First-principles data

Compound  System  Method  Remark  Binding energy offset of the hafnium 4f7/2 photoemission peak from the substrate's own peak [eV]
clean a-HfO2 slab  surface Hf atom (bonded to 6 O, and to O of the adsorbate; 2.0 Å below the adsorbate-free surface's top heavy atom) beside reacted acetylacetone (enol) (split into C5H7O2 (on Hf) and H (on O)), 0.84 nm⁻² coverage  PBEsol ΔSCF on r2SCAN+rVV10 geometries  its lab check passed, but had no case like this; one small patch, and a learned potential made the glass; other products may be lower; less sure for a transition metal in a compound  0.13